Calculated properties

Ti4Rh3Zn [P4/mmm]
functional: r²SCAN
reflectance (450 nm): 48 %
reflectance (550 nm): 50 %
reflectance (633 nm): 50 %
reflectance (650 nm): 51 %

Pd3Au2Bi [Cmmm]
functional: r²SCAN
energy of formation: -0.15 eV per atom